We ran r2SCAN+rVV10 on P-3m1 Ca(OH)2(0001) on Im-3m W(110) (remark: this method missed its lab check) and found that its out-of-plane optical permittivity ε∞,⊥ of the film is 2.49.
When cubic SrF2 (111)/bcc Mo (110) is calculated with r2SCAN+rVV10 (remark: this method missed its lab check), the out-of-plane optical permittivity ε∞,⊥ of the film is 2.18.
When monoclinic Al2O3 (100)/fcc Cu (100) is calculated with r2SCAN+rVV10 (remark: this method missed its lab check), the out-of-plane optical permittivity ε∞,⊥ of the film is 3.02.
When rhombohedral Al2O3 (0001)/fcc Ni (111) is calculated with r2SCAN+rVV10 (remark: this method missed its lab check), the out-of-plane optical permittivity ε∞,⊥ of the film is 3.09.
When cubic C (100)/tetragonal TiAl (110), which rearranged is calculated with r2SCAN+rVV10 (remark: this method missed its lab check), the out-of-plane optical permittivity ε∞,⊥ of the film is 5.81.
When Pca21 HfO2(210) on P4/mmm TiAl(101) is calculated with r2SCAN+rVV10 (remark: this method missed its lab check), the out-of-plane optical permittivity ε∞,⊥ of the film is 4.70.
When monoclinic Al2O3 (100)/bcc Nb (110) is calculated with r2SCAN+rVV10 (remark: this method missed its lab check), the out-of-plane optical permittivity ε∞,⊥ of the film is 3.02.
We ran r2SCAN+rVV10 on cubic ZnGa2O4 (110)/fcc Ni (110) (remark: this method missed its lab check) and found that its out-of-plane optical permittivity ε∞,⊥ of the film is 3.90.